With DFT-r2SCAN, we obtain for orthorhombic Lu4AsTe3 (space group Cmmm) (P = 1.5 GPa) a density of states within about 0.2 eV of the Fermi level of 0.375 states/eV per atom.
Calculations on rhombohedral La3Te4 (space group R-3m) (in the La3Se4 lattice) with optB88-vdW yield a density of states within about 0.2 eV of the Fermi level of 0.320 states/eV per atom.
With DFT-PBEsol, we obtain for a sheet of FeCoPI (in-plane strain: +2%, biaxial) a density of states within about 0.2 eV of the Fermi level of 0.682 states/eV per atom.
Calculations on orthorhombic WIr2Co (space group Ama2) with HSE12s yield a density of states within about 0.2 eV of the Fermi level of 0.366 states/eV per atom, a spin polarisation near the Fermi level of 4.43 % and a largest spin moment on one atom of 2.359 μB.
Calculations on Ni5CuSb2 (space group R-3m) with DFT-HSE06 yield a density of states within about 0.2 eV of the Fermi level of 0.374 states/eV per atom.
Calculations on tetragonal Sr2RhCoSi2 (space group P-4m2) (under biaxial strain of +3.6% in the (001) plane) with DFT-r2SCAN yield a density of states within about 0.2 eV of the Fermi level of 0.636 states/eV per atom and a mean in-plane stress, positive in tension of 4.686 GPa.
Calculations on hexagonal Ni6In2SnSb (space group P-6m2) with DFT-HSE06 yield a density of states within about 0.2 eV of the Fermi level of 0.382 states/eV per atom.
Calculations on cubic WMn4Al (space group F-43m) with DFT-HSE06 yield a density of states within about 0.2 eV of the Fermi level of 0.425 states/eV per atom and a spin polarisation near the Fermi level of -58.83 %.